Computed values

At the optB88-vdW level, YPtBi (yttrium platinum bismuthide) (F-43m) (uniaxially strained by +1% along [111]) shows a strain energy per atom of 0.834 meV per atom and an applied uniaxial stress (σ > 0 for tension) of 1.047 GPa.
At the MACE-MPA-0 (machine-learned potential) level, Zn3Mg2O5 (R3m) (biaxially strained by -1% in the (10-10) plane) shows a strain energy per atom of 1.462 meV per atom and a ⟨σ_∥⟩ (tension positive) of -1.897 GPa.
According to PBE+D3, CaSr2F6 (Immm) (ε_biax = +3.6% in the (001) plane, all other strains zero) has a strain energy per atom of 20.79 meV per atom and a ⟨σ_∥⟩ (tension positive) of 5.524 GPa.
According to rev-vdW-DF2, a sheet of GeSb2Se4 (+2.4% biaxial strain in its plane) has a strain energy per atom of 7.261 meV per atom and an average in-plane stress (tensile positive) of 2.476 N/m.
At the MACE-MPA-0 (machine-learned potential) level, SnSiO4 (P2) (biaxially strained by +0.8% in the (010) plane) shows a strain energy per atom of 0.482 meV per atom and a ⟨σ_∥⟩ (tension positive) of 0.634 GPa.
At the PBEsol level, NbTaP2 (Cm) (biaxially strained by +0.8% in the (010) plane) shows a strain energy per atom of 2.100 meV per atom and a ⟨σ_∥⟩ (tension positive) of 2.686 GPa.
According to PET-OMat-S (machine-learned potential), Cu4In3Sn (Pmm2) (-1% uniaxial strain along [100]) has a strain energy per atom of 0.335 meV per atom and an applied uniaxial stress (σ > 0 for tension) of -0.514 GPa.
According to SevenNet-0 (machine-learned potential), Bi2Mg2Ca (P-3m1) (uniaxially strained by -1.5% along [11-20]) has a strain energy per atom of 0.535 meV per atom and an applied uniaxial stress (σ > 0 for tension) of -0.369 GPa.
At the GFN1-xTB (tight binding) level, ZB indium arsenide (biaxially strained by +0.75% in the (110) plane) shows a strain energy per atom of 0.680 meV per atom and a ⟨σ_∥⟩ (tension positive) of 0.530 GPa.
At the SevenNet-0 (machine-learned potential) level, CuNiCo3 (R3m) (uniaxially strained by +1.6% along [0001]) shows a strain energy per atom of 1.873 meV per atom and an applied uniaxial stress (σ > 0 for tension) of 3.375 GPa.
At the PET-OMAD-S (machine-learned potential) level, a nanosheet of WTaS4 (uniaxial strain ε_yy = +1.5%, y in-plane and ⊥ shortest lattice vector) shows a strain energy per atom of 2.128 meV per atom and a σ_2D (uniaxial, tensile positive) of 1.514 N/m.
According to PET-OMat-S+D3(BJ) (machine-learned potential), berlinite-type gallium phosphate (ε_biax = +3.6% in the (0001) plane, all other strains zero) has a strain energy per atom of 8.337 meV per atom and a ⟨σ_∥⟩ (tension positive) of 2.693 GPa.
According to r²SCAN, Li2GeO3 (lithium metagermanate) (Cmc2_1) (biaxially strained by +1% in the (010) plane) has a strain energy per atom of 0.992 meV per atom and a ⟨σ_∥⟩ (tension positive) of 1.492 GPa.
According to PBE, Zr2LaNaO6 (Imm2) ([010]–[001] shear strain: +5.4%) has a strain energy per atom of 8.250 meV per atom and a τ_shear of 3.540 GPa.
According to PET-MAD-S 1.6 (machine-learned potential), HfGeSi4N8 (I-4) (biaxially strained by -3% in the (001) plane) has a strain energy per atom of 16.35 meV per atom and a ⟨σ_∥⟩ (tension positive) of -8.136 GPa.
According to r²SCAN, Ag3SnP7 (P21/m) (+3% biaxial strain in the (001) plane) (remark: doubtful) has a strain energy per atom of 16.43 meV per atom.
At the SevenNet-0 (machine-learned potential) level, Al3Mo4Sc2C3 (Cmcm) (ε_biax = +1.6% in the (001) plane, all other strains zero) shows a strain energy per atom of 8.043 meV per atom and a ⟨σ_∥⟩ (tension positive) of 5.376 GPa.
At the PBEsol level, olivine CdLiPO4 (uniaxially strained by -2.25% along [100]) shows a strain energy per atom of 1.627 meV per atom and an applied uniaxial stress (σ > 0 for tension) of -1.786 GPa.
At the SevenNet-l3i5 (machine-learned potential) level, CrGe2S3 (Immm) (uniaxially strained by -2.4% along [001]) (remark: doubtful: it relaxed to a cell whose proportions differ from the given one's by over 8%) shows a strain energy per atom of 0.882 meV per atom and an applied uniaxial stress (σ > 0 for tension) of -0.620 GPa.
At the MACE-MPA-0 (machine-learned potential) level, LaYCr2O6 (R3) (+1% uniaxial strain along [0001]) shows a strain energy per atom of 0.594 meV per atom and an applied uniaxial stress (σ > 0 for tension) of 1.573 GPa.
At the SevenNet-0 (machine-learned potential) level, YScInN3 (C2/m) (+1.5% shear strain between [010] and [001]) shows a strain energy per atom of 0.816 meV per atom and a τ_shear of 1.323 GPa.
According to r²SCAN, Cs2SnI6 (Fm-3m) (-1% uniaxial strain along [001]) has a strain energy per atom of 0.136 meV per atom and an applied uniaxial stress (σ > 0 for tension) of -0.090 GPa.
At the GFN1-xTB (tight binding) level, In4P2AsSb (Pmm2) (uniaxially strained by +1.5% along [010]) shows a strain energy per atom of 0.963 meV per atom and an applied uniaxial stress (σ > 0 for tension) of 0.744 GPa.
At the PBEsol level, Ti2ZrHfSe8 (C222) (biaxially strained by -1.5% in the (010) plane) shows a strain energy per atom of 7.762 meV per atom and a ⟨σ_∥⟩ (tension positive) of -3.494 GPa.
At the PBEsol level, NbTaO5 (P2_1/m) (biaxially strained by -3% in the (001) plane) shows a strain energy per atom of 30.49 meV per atom and a ⟨σ_∥⟩ (tension positive) of -12.35 GPa.
According to r²SCAN, W3Nb3C2N4 (Cm) (biaxially strained by +2.25% in the (001) plane) (remark: doubtful) has a strain energy per atom of 22.70 meV per atom.
According to r²SCAN, rock-salt LaAs (Fm-3m) (-1% biaxial strain in the (001) plane) has a strain energy per atom of 3.444 meV per atom and a ⟨σ_∥⟩ (tension positive) of -1.869 GPa.
At the PET-OMat-S (machine-learned potential) level, kesterite CNTSe (biaxially strained by +0.5% in the (110) plane) shows a strain energy per atom of 0.288 meV per atom and a ⟨σ_∥⟩ (tension positive) of 0.421 GPa.
According to AM05+U, Pb2Ni3S2 (R-3m) (ε_biax = +2% in the (0001) plane, all other strains zero) has a strain energy per atom of 5.247 meV per atom and a ⟨σ_∥⟩ (tension positive) of 2.889 GPa.
At the LDA level, SiGe (Ama2) ([001]–[010] shear strain: +3%) shows a strain energy per atom of 4.295 meV per atom and a τ_shear of 2.223 GPa.
According to PBE, AlAsO4 (P3121) (+3% biaxial strain in the (0001) plane, other dimensions held) has a strain energy per atom of 4.760 meV per atom and a ⟨σ_∥⟩ (tension positive) of 1.882 GPa.
According to PBEsol, Y2TaNbO8 (C2) (-1.2% uniaxial strain along [100]) has a strain energy per atom of 1.161 meV per atom and an applied uniaxial stress (σ > 0 for tension) of -2.433 GPa.